We ran GGA-PBEsol on FeTa₆P₂ (P-62m, no. 189) and found that its density of states within about 0.2 eV of the Fermi level is 0.702 states/eV per atom, its shear modulus (Hill average) is 103.0 GPa, its Young's modulus (Hill average) is 270.1 GPa, its elastic constant C11 is 383.7 GPa, its elastic constant C12 is 171.2 GPa and its elastic constant C13 is 174.8 GPa.
When Ni₂PdSi₂ (I4/mmm, no. 139) (pressurized to 4 GPa) is calculated with WC, the density of states within about 0.2 eV of the Fermi level is 0.597 states/eV per atom.